First-principles data

Task: estimate the DFT-PBEsol result for In3GaNSb3 in Amm2, No. 38.
Answer: computed Eg 0.00 eV

Task: estimate the PBE+D3(BJ) result for the zinc tin oxide ZnSnO2 in Pmm2, No. 25.
Answer: unit cell dimension a 5.519 Å, lattice constant b 5.540 Å, unit-cell edge length c 8.607 Å, theoretical density 5.455 g/cc, mean nearest-neighbour (NN) spacing 2.073 Å and shortest Sn nearest-neighbour distance 2.232 Å

Q: What does DFT-PBE give for SiGe in Pm, No. 6 (+0.8% strain applied along the [010] axis)?
A: The unit cell dimension a is 6.517 Å, the lattice constant b is 3.983 Å, the unit-cell edge length c is 6.833 Å, the theoretical density is 3.772 g/cc, the mean nearest-neighbour (NN) spacing is 2.413 Å and the shortest Si nearest-neighbour distance is 2.391 Å.

Q: What does PBE+D2 give for Ga2NP in R3m, No. 160?
A: The near-Fermi-level density of states (DOS, window half-width ≈ 0.2 eV) is 0.075 states/eV per atom.

Q: What does DFT (LDA) give for GeC5 in P3m1, No. 156 (under biaxial strain of -1.2% in the (0001) plane)?
A: The hole conductivity effective mass (directional harmonic mean) is 0.479 m_0, the E_strain is 5.305 meV atom⁻¹ and the average in-plane stress (tensile positive) is -9.802 GPa.

Q: What does DFT-PBEsol give for chalcopyrite CuGaSe2 (pressurized to 6 GPa)?
A: The computed lowest direct band-gap energy E_dir is 0.399 eV.
Experimentally, CuGaSe2 (I-42d) at ambient pressure has a band gap of 1.6 eV.

Q: What does rev-vdW-DF2 give for the Co-Ag-Al compound CoAgAl in I4mm, No. 107?
A: The ⟨vF⟩ is 4.549 10⁵ m/s.

Task: estimate the DFT-r2SCAN result for 51R-SiC in R3m, No. 160 (under biaxial strain of +1% in the (0001) plane).
Answer: unit cell dimension a 3.108 Å, unit-cell edge length c 128.2 Å, theoretical density 3.166 g/cc, mean nearest-neighbour (NN) spacing 1.892 Å, shortest C nearest-neighbour distance 1.889 Å and largest C–ligand distance in the first coordination shell 1.901 Å
In experiments on unstrained SiC (51R, R3m), a = 3.08, c = 129 Å and the density is 3.218 g/cm³ (300 K).

Q: What does DFT-PBEsol give for the zirconium tantalum niobium nitride ZrTaNb2N4 in P-6m2, No. 187 (+3% strain applied along the [0001] axis)?
A: The volume per atom is 10.9 Å3/atom.

Task: estimate the DFT-PBE result for the cadmium copper oxide CdCuO2 in P21/m, No. 11.
Answer: volume per atom 13.9 Å3/atom

Task: estimate the DFT-PBEsol result for CuCsClI in P4/mmm.
Answer: volume per atom 38.7 Å3/atom

Task: estimate the DFT-PBEsol result for GaBP2 in R3m, No. 160 ([0001] axis strained by +1%, remaining dimensions unchanged).
Answer: E_strain 1.333 meV atom⁻¹ and uniaxial tensile stress (negative in compression) 2.763 GPa

Task: estimate the DFT-PBE result for the Mn-Fe-Pt-Pd compound MnFe2Pt2Pd7 in Pmm2, No. 25 (same cell size and shape as MnFe2Pt2Ni7).
Answer: near-Fermi-level density of states (DOS, window half-width ≈ 0.4 eV) 0.865 states/eV per atom, spin polarisation near the Fermi level -20.31 % and maximum site-projected spin moment 3.422 μ_B

Q: What does DFT-PBEsol give for the lanthanum boride LaB6 in Pm-3m, No. 221?
A: The near-Fermi-level density of states (DOS, window half-width ≈ 0.2 eV) is 0.130 states/eV per atom, the Hill-averaged shear modulus GH is 134.7 GPa, the modulus of elasticity (Hill average) is 323.6 GPa, the C11 is 489.5 GPa, the C12 is 26.02 GPa and the C44 is 92.14 GPa.
Measurements on it find a Young's modulus of 400 GPa, a C11 of 453 GPa, a C12 of 18 GPa (single crystal, 200 K, ultrasonic) and a C44 of 90.1 GPa (single crystal, 300 K, sound velocity).

Q: What does DFT-PBEsol give for Ga2AsSb in Cm, No. 8?
A: The formation enthalpy is -0.01 eV per atom.

Q: What does CHGNet 0.3.0 (machine-learned potential) give for the scandium gallium aluminum nitride Sc2GaAlN4 in P3m1, No. 156 (under biaxial strain of +0.8% in the (0001) plane)?
A: The E_strain is 1.057 meV atom⁻¹ and the average in-plane stress (tensile positive) is 1.606 GPa.